First-principles data

We ran PBEsol on trigonal Ge2Si7Sn3 (P3m1) and found that its average volume per atom is 23.8 Å³/atom.
We ran rMS-RPBEl on triclinic CN3Nb4Ru4 (P-1) (remark: doubtful: it includes the strain energy of another functional's geometry) and found that its enthalpy of formation is -0.45 eV per atom.
When orthorhombic ordered Sc0.2Al0.8N (Immm) (-3.6% biaxial strain parallel to (001), zero out-of-plane strain) is calculated with r2SCAN, the effective mass of electrons is 0.49 m_0.
When KNaSrCaBr6 (R3) is calculated with HSE06, the lattice constant a is 7.766 Å, the unit-cell parameter c is 20.40 Å, the density is 3.129 g/cc and the average distance from each atom to its closest neighbor is 2.976 Å.